First-principles data

crystal	space group	method	remark	MoCo–MnCo mixing energy (P4/mmm endmembers as reference) [meV/atom]	polycrystalline Poisson's ratio ν (Hill average)	polycrystalline longitudinal sound velocity [km s⁻¹]	polycrystalline shear wave velocity [km s⁻¹]	θD from the mean sound velocity [K]
Mn3MoCo4	I4/mmm	PBEsol	doubtful	-29.34	0.249	6.780	3.921	583.1